Formula; Case; Method; Remark; Result
amorphous Ga-Zn oxide (Ga:Zn = 5:1); "Ga atom (neighbours O at 1.82, 1.84 and 1.91 Å; H at 1.62 Å; nearest metal Zn at 3.03 Å; 1.62 Å from the defect) at an O vacancy holding one H (charge 0; as H on metal; the missing O was bonded to 3 Ga; nearest metals Ga at 1.7 Å, Ga at 2.2 Å, Ga at 2.3 Å, Zn at 3.2 Å and Ga at 3.5 Å)"; HSE06 on r2SCAN geometries; "a learned potential made the glass; this form is never the stable one in HSE06"; "spin-up minus spin-down s-electron count in the atomic PAW sphere 0.041 electrons; p-orbital spin population in the atom's PAW sphere 0.045 electrons; l = 2 spin population in the atom's PAW augmentation sphere 0.005 electrons"
amorphous In-Ga-Zn oxide (In:Ga:Zn = 3:1:1); "O atom (bonded to 3 In and 1 Zn; 3.62 Å from the defect) at an O vacancy (charge 0; the missing O was bonded to 2 In and 2 Zn; nearest metals In at 1.8 Å, Zn at 2.0 Å, Zn at 2.1 Å, In at 2.4 Å and Zn at 3.2 Å)"; r2SCAN; "not checked against measurements; a learned potential made the glass; with the core hole its sign may differ"; "O 1s binding energy shift without final-state effects, relative to the O average in the defect-free film -0.30 eV; change in the atom's initial-state O 1s binding energy on introducing the defect 0.03 eV"